DFT results

CaLa2AlN (P4/mmm) / r²SCAN / density 4.66 g/cm³ / energy above competing phases -27 meV/atom / cohesive energy 4.51 eV/atom / states at Fermi level 0.33 per eV per atom
YIn3Te4 (#221) / r2SCAN+rVV10 / net magnetic moment 0.0 μB per atom
PrRuBN (#129) / r²SCAN / volume 14 Å³ per atom
Ba2MgCl6 (#225) / r2SCAN+rVV10 / volume 25 Å³ per atom
SrPd2Al3 (#191) / phonons alone in r2SCAN, at 300 K / mean free path of electrons at 300 K in r2SCAN 7.0 nm
RbNa2Cu3P2 (#166), temperature: 300 / Boltzmann equation in PET-MAD (on a structure that the potential relaxed and DFT didn't) / mean lattice thermal conductivity at 300 K by the Boltzmann equation in a learned potential 1.50 W/(m K) / lattice thermal conductivity in its best direction at 300 K by the Boltzmann equation in a learned potential 1.60 W/(m K) / lattice thermal conductivity in its worst direction at 300 K by the Boltzmann equation in a learned potential 1.50 W/(m K) / ratio of the best direction's lattice thermal conductivity to the worst's at 300 K by the Boltzmann equation in a learned potential 1.04 / mean lattice thermal conductivity with one isotope of each element at 300 K by the Boltzmann equation in a learned potential 1.50 W/(m K) / mean width of the phonons, as a share of their frequency, at 300 K by the Boltzmann equation in a learned potential 2.8 %
RbTlCl2 (#123) / the Bethe-Salpeter equation (on r2SCAN's bands) / binding energy of the lowest singlet exciton by the Bethe-Salpeter equation 0.252 eV / height of the first bright exciton above the lowest singlet 0.000 meV
GeAs4S4 (#88) / r2SCAN+rVV10 (remark: without LO-TO splitting) / highest zone-center phonon frequency 389 cm⁻¹
Na2LaI5 (#12) / r²SCAN / energy above competing phases 29 meV/atom
LiPd2CuH (#123) / linear response in PBEsol / electron-phonon coupling λ 0.33
RbVCl3F3 (#160) / r2SCAN+rVV10 / formation energy -2.3 eV per atom
La2RuH4 (#139) / r²SCAN / net magnetic moment 0.0 μB per atom
Si6IBr (P21/m), no spin / r2SCAN+D4 / volume 24 Å³ per atom
Hf2Se (dihafnium selenide) (#194) / r2SCAN+rVV10 / density 11.68 g/cm³ / energy above competing phases -40 meV/atom / cohesive energy 6.31 eV/atom / states at Fermi level 0.35 per eV per atom
CaN8 (#139) / r²SCAN / density 1.47 g/cm³ / energy above competing phases 39 meV/atom / cohesive energy 4.68 eV/atom / states at Fermi level 0.41 per eV per atom
WPdAu (#62) / r²SCAN / density 17.27 g/cm³ / energy above competing phases 270 meV/atom / cohesive energy 4.97 eV/atom / states at Fermi level 0.32 per eV per atom